Computed values

binary-encounter-Bethe (BEB) theory on G0W0 levels//ωB97X-D3(BJ) run on gaseous SeMe(tBu), name: (tert-butyl)(methyl)selenium (remark: not checked against measurements) finished: electron-impact ionization rate coefficient (Maxwellian electrons, kT = 2 eV) = 8.2e-16 m³/s, electron-impact ionization rate coefficient (Maxwellian electrons, kT = 3 eV) = 5.4e-15 m³/s, electron-impact ionization rate coefficient (Maxwellian electrons, kT = 5 eV) = 3.1e-14 m³/s, electron-impact ionization rate coefficient (Maxwellian electrons, kT = 10 eV) = 1.5e-13 m³/s
binary-encounter-Bethe (BEB) theory on G0W0 levels//ωB97X-D3(BJ) run on gaseous ZrF4(CO), name: carbonyltetrafluorozirconium (remark: not checked against measurements) finished: electron-impact ionization rate coefficient (Maxwellian electrons, kT = 2 eV) = 3e-17 m³/s, electron-impact ionization rate coefficient (Maxwellian electrons, kT = 3 eV) = 5.2e-16 m³/s, electron-impact ionization rate coefficient (Maxwellian electrons, kT = 5 eV) = 6e-15 m³/s, electron-impact ionization rate coefficient (Maxwellian electrons, kT = 10 eV) = 4.7e-14 m³/s